First-principles data

Calculations on Sb(N(CH3)2)3 + Si2H6 → Sb(N(CH3)2)2(SiH3) + SiH3N(CH3)2 (silylation, gas phase) with ωB97X-D3(BJ) yield a Sb-Si distance (new bond in the first product) of 2.55 Å, a Sb-Si Mayer bond order (new bond in the first product) of 0.99, a Hirshfeld charge on the Sb in the first product of 0.31 e, a Si-N distance (new bond in the second product) of 1.72 Å, a Si-N Mayer bond order (new bond in the second product) of 1.11 and a Hirshfeld charge on the Si in the second product of 0.34 e.